First-principles data

- elemental ruthenium [P6_3/mmc], V solute atom at an Ru lattice site, coherent TB on (10-11),: DFT (r2SCAN) (remark: not checked against measurements; the reference site may not be converged) ΔE_seg (smaller-volume site in the fault plane, negative = segregation favored) -0.171 eV
- carborundum [F-43m], Tl_Si at the (110) APB, translated along the interface relative to the ideal geometry, total charge -1: HSE06 on r²SCAN geometries (remark: not checked against measurements; the reference site may not be converged) segregation energy at the site closest to the fault plane (negative = bound) 0.027 eV, ΔE_seg (most favorable site near the fault, negative = segregation favored) -0.308 eV